DFT results

## CoNi2Zn (P4/mmm, tetragonal)
PBEsol results
total magnetic moment per atom: 0.61 μB/atom

## Cu3Fe6Ni2Pd (P4/mmm, tetragonal)
PBEsol results
total magnetic moment per atom: 1.46 μB/atom

## Cs2LuScTe4 (R-3m, rhombohedral)
HSE06 results
elastic modulus C33: 59.16 GPa
elastic modulus C44: 19.14 GPa
ν_H: 0.249
polycrystalline longitudinal sound velocity: 3.118 km s⁻¹
polycrystalline shear wave velocity: 1.802 km s⁻¹
Debye temperature from elastic constants: 178.3 K

## Al2Cu4Ir (R-3m, rhombohedral)
HSEsol results
V/N: 12.9 Å³/atom

## NV2 (P4_2/mnm, tetragonal)
PET-MAD-S 1.6 (machine-learned potential) results
V/N: 10.5 Å³/atom

## InScCl6 (C2)
r²SCAN+D3(BJ) results
remark: doubtful
directionally averaged hole effective mass (harmonic mean): 1.946 m0

## LaMgPt (C2/m, monoclinic), at 2 GPa
r2SCAN results
density of electronic states g(E) within roughly 0.2 eV on either side of the Fermi level: 0.624 states/eV per atom

## AuCu2GaS4 (I-42m, tetragonal), (001) biaxial strain, ε = -1%
r2SCAN results
optical reflectance for 589 nm light: 2.324 %
refractive index at 589 nm: 1.084
Im(ñ) at 589 nm: 0.310
refractive index at 193 nm: 2.142
Im(ñ) at 193 nm: 1.427